Computed values

Ca3Cu4Si2 (C2/m), neutral silicon self-interstitial (Si_i), 27-atom cell; PBEsol; electronic DOS in a window of about ±0.4 eV centered on the Fermi energy: 0.404 states/eV per atom
Cr5Fe3 (Cmmm), (010) surface, 5.9 Å film; r2SCAN+rVV10 (remark: doubtful); electronic DOS in a window of about ±0.2 eV centered on the Fermi energy: 0.814 states/eV per atom; spin polarization near the Fermi level: -32.76 %; largest local magnetic moment (spin contribution): 3.016 Bohr magnetons